Computed values

Nb10Sn7 (P-31m, trigonal); r2SCAN; length of lattice vector a: 8.268 angstrom; unit-cell edge length c: 5.637 angstrom